First-principles data

We ran HSE06 on the (01-12) surface of yttrium sulphate (Y2(SO4)3) (R-3c, #167) (top layer O, then SO2, from the bulk band edges) and found that its electron affinity χ is 1.55 eV.
We ran HSE06 on the (021) surface of Ni3Se4O10Cl2 (C2/m, #12) (top layer O (out of SeO), then Se (out of SeO) and NiO2Cl, from the bulk band edges) and found that its electron affinity χ is 2.73 eV.
When the (001) surface of K2NiF4-type barium orthostannate (top layer O, then Ba, from the bulk band edges) is calculated with r²SCAN, the electron affinity χ is 0.58 eV.
When the (001) surface of YMoN3 (C2/c, #15) (top layer N, then 2 N, from the bulk band edges) is calculated with r²SCAN, the electron affinity χ is 4.52 eV.